SrCo4Ge6, (001) film, about 8 Å thick (on the ordered crystal's own axes)
functional: MGGAC
ionisation energy: 4.6 eV

orthorhombic Pd6AgAl2 (No. 69)
functional: PBEsol
DOS within ~0.4 eV of E_F: 0.371 states/eV per atom
isotropic shear modulus μ (Hill approximation): 51.22 GPa
E_Hill: 140.1 GPa
Poisson's ratio (Voigt–Reuss–Hill average): 0.368
longitudinal wave velocity of the polycrystalline aggregate: 4.908 km/s
isotropic aggregate V_S: 2.243 km/s

cubic LaAg4Zn (No. 216)
functional: BEEF-vdW
DOS within ~0.4 eV of E_F: 0.474 states/eV per atom

orthorhombic ordered InSe0.5S0.5 (No. 31), sheet, 1 layer
functional: rVV10
ionisation energy: 6.3 eV

tetragonal RhPd5 (No. 123), (101) surface plane, 8.0 Å film
functional: r2SCAN
DOS within ~0.2 eV of E_F: 2.061 states/eV per atom

cubic PtGaGe (No. 216), Cu on the Pt site, 1 in 8
functional: PBEsol
substitution energy E_sub: 1.4 eV

tetragonal Ti3MnRh2 (No. 123), Mo on the Ti site (14-fold site), 1 in 12
functional: HSE06
DOS within ~0.4 eV of E_F: 0.494 states/eV per atom

orthorhombic Rb2AsP2 (No. 69), neutral As-on-P antisite, 50-atom cell, from the pure elements
functional: HSE06
remark: doubtful: it includes the strain energy of another functional's geometry
formation energy: 0.0 eV